Calculated properties

Within rev-vdW-DF2, an aluminum atom occupying a germanium lattice site in trigonal Ge2As2Te5 (space group P-3m1, trigonal) (substituted fraction x = 1/8) is found to have a ΔE_sub of -0.35 eV.
Within DFT (PBE), orthorhombic nickel monogermanide(100) (space group Pnma, orthorhombic) (13.3 Å thin film) is found to have a surface energy of 1.85 J/m^2.
Within DFT (PBEsol), In3GaTe3Se (space group Immm) is found to have an E_f of -0.30 eV per atom.
A chlorine atom occupying a selenium lattice site (site 5 of 5) in trigonal Cd4Hg2SSe5 (space group P3m1, trigonal) (substituted fraction x = 1/15) was studied in DFT-LDA, where its ΔE_sub equals -0.17 eV.
Within DFT (PBEsol), monoclinic Ag2CuSn(010) (space group P2_1/m, monoclinic) (9.1 Å thin film) is found to have a nearest-neighbor distance averaged over all atoms of 2.716 Å, a film thickness t from the outermost nuclear positions of 7.094 Å and a shortest interatomic contact of 2.639 Å.
trigonal Ba2TiNbS6 (space group P-3m1, trigonal) was studied in DFT (PBEsol) (remark: doubtful: the cell and its end members may not have kept one structure), where its formation energy referenced to the P63/mmc phases of BaTiS3 and BaNbS3 equals -20.51 meV atom⁻¹.
B2 TiRu(110) (8.6 Å thin film) was studied in r²SCAN+rVV10, where its mean density of states in a window of roughly ±0.2 eV centred on E_F equals 0.627 states/eV per atom.
tetragonal ordered AlP0.5As0.5 (space group P-4m2, tetragonal) was studied in HSE06@PBE, where its computed width of the largest electronic gap close to E_F equals 1.913 eV and its computed occupied-unoccupied gap equals 1.913 eV.